Computed values

HSE06-D3(BJ)//r2SCAN+rVV10 with a CCSD(T) cluster correction run on amorphous SiO2 with 4.1 OH per nm², etch step (*O)2Si(OH)2 + H2O(g) → (*O)Si(OH)3 + *OH (H2O breaking the Si-O back bond; once the site has reacted with 1 H2O), at the Si that starts bonded to O at 1.62, O at 1.63, O at 1.63 and O at 1.64 Å, whose 1.63 Å bond breaks, 1.45 nm² cell (remark: r2SCAN+rVV10 missed its lab check on barriers; a higher saddle may lie on the way; one patch of a glass that a learned potential made; one site of one small amorphous model; the surface is metastable, as it has a lower form) finished: intrinsic activation barrier (referenced to the adsorbed reactants) = 1.94 eV, ΔE_TS vs. isolated reactants = 1.23 eV, reverse activation energy = 1.61 eV
HSE06-D3(BJ)//r2SCAN+rVV10 run on Si(001)-(2×1) with no spectator adsorbates around the reaction site, reaction F* + H* → HF(g) (recombinative desorption) at neighbouring atoms of two dimers in one row (Si-F and Si-H), periodic surface cell, 2.36 nm² (remark: r2SCAN+rVV10 missed its lab check on barriers) finished: activation barrier = 2.77 eV, reverse activation energy from the adsorbed products = 0.15 eV, overall reaction barrier, maximum energy rise from any state to a subsequent state, including product desorption = 2.77 eV